Simulation summary

Ge2OF4 in Cc, #9, neutral hydrogen interstitial defect, 28-atom simulation cell, with respect to the elemental phases / SevenNet-0 (machine-learned potential) (remark: doubtful: it includes the strain energy of another functional's geometry) / formation energy: 0.42 eV
LaRhIn2 in Cmcm, #63, iron dopant on a rhodium site, 1 out of 8 / r²SCAN / lattice constant a: 4.602 Å / lattice constant b: 10.11 Å / lattice constant c: 7.939 Å / mean distance from the doped site to its 7 nearest neighbours: 2.733 Å / change in volume per atom: -0.573 %
LiCoC4O4 in P-43m, Ir substituting for Co, 1 in 4 / LDA / calculated widest gap near the Fermi level: 3.536 eV / calculated gap between filled and empty levels: 3.536 eV
In3Al2P2As3 in Imm2, neutral As vacancy (next to 2 Al and 2 In), 30-atom cell, from the pure elements / GGA-PBEsol / formation energy: 2.93 eV
Ti3Mn3SiAs2 in P-62m, #189, aluminum dopant on an arsenic site, 1 out of 6 / r²SCAN (remark: doubtful) / lattice constant a: 6.522 Å / lattice constant c: 3.618 Å / mean distance from the doped site to its 9 nearest neighbours: 2.630 Å / change in volume per atom: 0.837 %
Cu2CdGeSeTe3 in Cm, (010) surface, 4.3 Å film / N12 / ionization potential: 4.93 eV
Ti2Co7 (001) surface in Fmmm, #69, d_slab = 5.8 Å / r²SCAN (remark: doubtful) / density of states within about 0.2 eV of the Fermi level: 1.187 states/eV per atom / spin polarisation near the Fermi level: -50.82 % / largest spin moment on one atom: 1.881 μB
chalcopyrite MgSiAs2 / HSE06 / shear modulus (Hill average): 32.58 GPa / Young's modulus (Hill average): 84.07 GPa / elastic constant C11: 107.6 GPa / elastic constant C12: 46.84 GPa / elastic constant C13: 54.86 GPa / elastic constant C33: 77.94 GPa
BiMnSe3 in P21/m, #11 / GGA-PBEsol / lowest optical phonon at the zone centre (negative if imaginary): 24.80 cm⁻¹
gamma-MoC in P-6m2, #187, gold dopant on a molybdenum site, 1 out of 18 / HSE06 / density of states within about 0.4 eV of the Fermi level: 0.200 states/eV per atom
HgSb2 in P-3m1, #164, neutral oxygen interstitial defect, cell size N_atoms = 27 / HSE06 / density of states within about 0.4 eV of the Fermi level: 0.246 states/eV per atom
Ti2In5 in P4/mbm, Zr substituting for Ti, 1 in 8 / r²SCAN / density of states within about 0.4 eV of the Fermi level: 0.619 states/eV per atom
AgBi2SbTe4 in I4/mmm, #139 / r²SCAN (remark: doubtful: the cell and its end members may not have kept one structure) / energy of mixing from AgSb3Te4 and AgBi3Te4 in the I4/mmm structure: 6.979 meV/atom
ScPd6Sb in P4/mmm, #123, neutral vacancy on the scandium sublattice, cell size N_atoms = 32 / GGA-PBEsol / density of states within about 0.4 eV of the Fermi level: 0.569 states/eV per atom
Au2Cu3InSn6 in R-3, #148 / r2SCAN+SOC / density of states within about 0.4 eV of the Fermi level: 0.366 states/eV per atom
Rh3Cu in I4/mmm, neutral Cu-on-Rh antisite (site 1 of 2), 32-atom cell, Cu-rich / r2SCAN+SOC / formation energy: 0.53 eV
A-type La2O3 (10-11) surface, d_slab = 5.9 Å / r2SCAN+D3(BJ)-ATM+SOC / calculated smallest direct gap: 2.389 eV [experiment: La2O3 (C-form, Ia-3): optical gap = 5.6 eV (film, onset of strong absorption, UV absorption edge)]
V2CuGa in P21/m / vdW-DF3-opt1 (remark: doubtful: it includes the strain energy of another functional's geometry) / formation energy: -0.10 eV per atom
Fe3Co2PtNi6 in P3m1, #156 / r²SCAN / density of states within about 0.4 eV of the Fermi level: 0.972 states/eV per atom / spin polarisation near the Fermi level: -71.21 % / largest spin moment on one atom: 3.005 μB
Sr2Ir2GaSi in P4mm / r²SCAN / calculated band gap: 0.00 eV
Hf2CN (100) surface in P4/nmm, #129, d_slab = 9.7 Å / HSE06 / density of states within about 0.2 eV of the Fermi level: 0.299 states/eV per atom
wolframite-type GaTaO4 in P2/c / SOGGA / mean electron effective mass: 0.90 electron masses
ordered Ga0.25Al0.75N in Cc, #9, oxygen dopant on a nitrogen site (site 4 of 4), 1 out of 16 / r²SCAN / substitution energy: -0.36 eV
Ta2NbMoSe8 in P-6m2 / rVV10 / bulk modulus: 47 GPa
ordered Sc0.5In0.5N in Pmma, #51 / LAK (remark: doubtful: it includes the strain energy of another functional's geometry) / formation energy: -1.00 eV per atom
Nb6WCN6 in P3m1, #156 / r2SCAN+SOC / density of states within about 0.4 eV of the Fermi level: 0.140 states/eV per atom
Rb2PdCl3I in Amm2, #38, neutral vacancy on the chlorine sublattice (site 1 of 2), cell size N_atoms = 28 / r²SCAN / net spin moment of the cell: 1 μB / largest spin moment on one atom: 0.581 μB
CdHg2ZnS4 (11-20) surface in P3m1, #156, d_slab = 10.1 Å / HSEsol / ionization potential: 6.32 eV
CaInN (100) surface in P4/nmm, #129, d_slab = 10.9 Å / optB88-vdW (remark: doubtful: it includes the strain energy of another functional's geometry) / surface energy: 0.99 J/m²
TiTaB3 in Cmcm, #63 / r2SCAN+SOC / calculated band gap: 0.00 eV
Au3Ag7Zn in P3, Li substituting for Au, 1 in 9 / r2SCAN+D3(BJ)-ATM (remark: doubtful) / density of states within about 0.4 eV of the Fermi level: 0.244 states/eV per atom
Sc5GaN6 in Pmmm, #47, neutral vacancy on the scandium sublattice (site 2 of 3), 48-atom simulation cell, with respect to the elemental phases / r²SCAN / formation energy: 10.07 eV